{"formula": "diamond cubic Si", "sg": "Fd-3m", "case": "Cd on Si's site, net spin 2 μB at charge 0 and 1 μB at charge -1", "xc": "HSE", "remark": "the spin is unsure", "E(0/-) - E_VBM [eV]": 0.48, "E_CBM - E(0/-) [eV]": 0.66, "experimental value": "Si (Fd-3m): defect level above the valence band = 0.5 eV (for Cd, acceptor, substitutional, activation energy), defect level below the conduction band = 0.45 eV (for Cd, acceptor)"}
{"formula": "4H-silicon carbide", "case": "magnesium-nitrogen pair (Mg_Si–N_C), 4H polytype, charge +1, spin 1, on the hexagonal site of C and the quasi-cubic site of Si, about Cs symmetry, nucleus: Si with 4 C at 1.85 to 1.88 Å, 1.85 Å from the atom with the most spin, mean of 2 alike, the lower in isotropic coupling's size of 2 such", "xc": "HSE", "Voronoi spin population of the atom [electrons]": 0.004, "s contribution to the site's PAW-sphere spin magnetisation [electrons]": -0.003, "N_p↑ − N_p↓ in the atom's PAW sphere [electrons]": -0.004, "d contribution to the site's PAW-sphere spin magnetisation [electrons]": 0.009}
{"formula": "bixbyite In₂O₃(111) fluorinated with 3.4 bridging F per nm²", "case": "recoil ejection of O from the surface, O sitting 0.63 Å below the top atom, 3-fold coordinated to substrate In, kicked straight out along the normal, lateral cell area 1.78 nm², 0 K", "xc": "r2SCAN molecular dynamics", "remark": "not checked against measurements", "recoil energy at the ejection threshold [eV]": 6.78, "ratio of threshold recoil energy to frozen-atom removal energy": 1.08}
{"formula": "amorphous In-Ga-Zn oxide (In:Ga:Zn = 2:1:1)", "case": "In atom (with a share of the trapped electrons; neighbours O at 2.10, 2.13, 2.25 and 2.35 Å; nearest metal Ga at 2.65 Å; 1.73 Å from the defect) at an O vacancy with one H 2.6 Å away (charge -1; as H on metal; the missing O was bonded to 1 In, 1 Ga and 2 Zn; the metals nearest to the vacant site are Ga at 1.6 Å, In at 1.7 Å, Zn at 2.2 Å, Zn at 2.3 Å and Zn at 3.6 Å)", "xc": "HSE06 ΔSCF on r2SCAN geometries", "remark": "not checked against measurements; a learned potential made the glass; metals trap two of the electrons, and in HSE06 such forms are almost never as stable as charge +1; without the cell's charged background, about 0.2 eV higher per unit of positive charge", "ΔBE(In 3d) relative to the In mean in the defect-free film [eV]": -0.34}